Calculated properties

Task: estimate the PET-OMat-S (machine-learned potential) result for μ-Ta7Ni6.
Answer: incompressibility 201 GPa

Q: What does PBEsol give for Ti2Pd2Co2ZnAl (P-4m2)?
A: The density of states N(E) averaged over approximately EF ± 0.2 eV is 0.481 states/eV per atom, the Voigt–Reuss–Hill shear modulus is 64.64 GPa, the Young's modulus E in the Hill approximation is 173.8 GPa, the elastic stiffness c11 is 219.4 GPa, the elastic stiffness c12 is 174.1 GPa and the elastic stiffness c13 is 161.6 GPa.